Computed values

the chalcopyrite-ordered GaAs0.5Sb0.5(110) surface (6.3 Å film) was studied in MACE-MPA-0 (machine-learned potential), where its surface energy equals 0.5 J/m2.

The (111) surface of CuSn2 in Fm-3m (11.1 Å film) was studied in DFT-PBEsol, where its surface energy equals 0.6 J/m2.

the Ni2AgAl3(110) surface in No. 123 (4.1 Å film) was studied in DFT-r2SCAN, where its surface energy equals 1.5 J/m2.

the MgPt5Pd2(100) surface in No. 139 (7.8 Å film) was studied in DFT-r2SCAN, where its surface energy equals 2.0 J/m2.